First-principles data

At the HSE06 level, Cu1 Ho3 S7 Si1 [P6_3, hexagonal] shows a high-frequency dielectric constant of 6.53, a refraction index of 2.56, a birefringence magnitude of 0.046, a R (below Eg) of 0.191 and a high-frequency polarizability α∞ of 36.7 Å³ per formula unit.